First-principles data

Formula  Space group  System  Method  Computed smallest direct gap [eV]
Sc3In2N5  R-3m  +1.5% biaxial strain in the (0001) plane, other dimensions held  PBEsol  1.872
Y4AsO4Cl  P2/m  -  PBE  1.256
InAlSb2  P3m1  -  PBE0  1.586
K2BaGeO4  I-4  at 3 GPa  GLLB-SC  6.836